- amorphous InGaZnO4, Zn atom (bonded to 4 O; 3.73 Å from the defect) at an O vacancy holding one H (charge -1; as H on metal; the missing O was bonded to 2 Ga and 2 Zn; nearest metals Zn at 2.0 Å, Ga at 2.0 Å, Zn at 2.0 Å, Ga at 2.4 Å and Zn at 3.3 Å): HSE06 on r2SCAN geometries (remark: such values missed their lab check; a learned potential made the glass; metals trap two of the electrons, and in HSE06 such forms are almost never as stable as charge +1) ⁶⁷Zn quadrupole coupling C_Q (eQV_zz/h) -18.8 MHz